First-principles data

- (Mg, Sn)-codoped w-GaN with Mg on 4.17% and Sn on 4.17% of cation sites, stress-free, single Ga44Mg2Sn2N48 special quasirandom structure, lowest-barrier path found without constraints for polarization reversal in 48 formula units: r²SCAN+rVV10 cell volume per cation at the saddle point 23.56 Å³, c/a ratio at the transition state 1.643, computed band-gap energy (at the transition state) 2.00 eV
- polar orthorhombic (Pca21) HfO2 with Al on 3.12% of the cation sites and V on 3.12% of the cation sites, stress-free, one quasi-random Hf30AlVO64 cell, uniform polarization reversal through the tetragonal structure: r²SCAN+rVV10 (remark: the tetragonal structure is distorted) cell volume per cation at the saddle point 33.20 Å³, computed band-gap energy (at the transition state) 2.46 eV